Calculated properties

crystal  symmetry  case  theory  remark  electron effective mass [electron masses]  observed
ordered Rb0.5K0.5CO  Cmcm  under uniaxial strain of +3% in the [010] direction  r²SCAN  -  0.65  -
IrCuCs2Cl6  Fm-3m  -  r²SCAN  -  0.40  -
LaSH  P-6m2  external pressure of 12 GPa  GGA-PBEsol  -  0.34  -
CH2N4  P1  -  HSE06+D3  -  1.79  -
chalcopyrite CuGaS2  I-42d  -  HSE  -  0.20  electron mass 0.13 m_e (phase-shift-difference)
C18H12  C2/c  at 0.5 GPa  rVV10  -  1.19  -
B8 MgTe  -  under uniaxial strain of -1% in the [1-100] direction  GGA-PBEsol  -  0.28  -
H6SeSBr2  R3m  +1% biaxial strain in the (0001) plane  r2SCAN+D3(BJ)  doubtful: it relaxed to a cell whose proportions differ from the given one's by over 8%  0.52  -
BiScPb2O6  Fm-3m  -  MS2  -  0.35  -
Ag3AsSe3  R3c  -1.5% biaxial strain in the (0001) plane  mBJ  -  0.44  -
ordered CuGa0.5Al0.5O2  P-3m1  -  r²SCAN  -  0.56  -
Li2PbCrO4  I-42m  -  OFR2  -  1.31  -
C12O12Ru4S4  I-43m  -  rVV10  doubtful  3.76  -
Pb5MgSe6  R32  -  HLE17  -  0.69  -
Y2SSe2  R3m  -  vdW-DF2  -  0.90  -
SnGe4SiN8  Pm  -  GGA-PBEsol  -  0.26  -
Al3Ga2BAs6  Cm  biaxially strained by +2.4% in the (010) plane, cell otherwise fixed  EV93  -  0.15  -
Ga4In2SeS5  Cm  -  rev-vdW-DF2  -  0.15  -
C2H6N4Se2  P21/c  +1% biaxial strain in the (001) plane  rVV10  -  2.87  -
Kr  P63/mmc  external pressure of 2 GPa  DFT-LDA  -  0.35  Kr (solid, Fm-3m) at ambient pressure: electron mass 0.5 m_e (from Wannier series of methyl iodide impurity, impurity absorption spectra)
AlGaBP3  Cm  -  HSE  doubtful  0.34  -
ordered Mg0.25Cd0.25Zn0.25Hg0.25Te  Pmm2  under uniaxial strain of -2% in the [010] direction  GGA-PBEsol  -  0.07  -
InCs2Sb  P21/m  under uniaxial strain of +0.5% in the [010] direction  GGA-PBEsol  doubtful: the gap is so narrow that the bands may be inverted  0.55  -
ordered In0.25Ga0.5Al0.25P  I-4  -  r²SCAN  doubtful  0.34  -
Na2KP  Pmmn  -  r²SCAN  -  0.15  -
Sn4Zn2Se5Te  P3m1  -  r²SCAN  doubtful: the gap is so narrow that the bands may be inverted  0.65  -
ZnBa2O3  Immm  +2% strain along the [100] axis, no transverse cell relaxation  HSE  -  0.63  -
AgC2N3  Pnma  external pressure of 8 GPa  r²SCAN  doubtful  0.71  -
SrRuFeO6  P-31c  -  HSE  -  3.05  -
Ga2SeTe2  Imm2  +0.75% uniaxial strain along [100]  TASK  doubtful  0.36  -
TiZnN2  I-42d  -  MS1  -  0.73  -
chalcopyrite CuBSe2  I-42d  -  GGA-PBEsol  -  0.42  -